Simulation summary

We ran detailed balance with unit sticking on r2SCAN+rVV10//rev-vdW-DF2 on AlBr3 on the Al-terminated (110) surface of D0₂₃ ZrAl3 (remark: the same calculation in rev-vdW-DF2 missed its lab check on binding energies) and found that its base-10 logarithm of the desorption rate constant in s⁻¹ at 200 °C is -8.8, its base-10 logarithm of the desorption rate constant in s⁻¹ at 300 °C is -4.4 and its base-10 logarithm of the desorption rate constant in s⁻¹ at 400 °C is -1.4.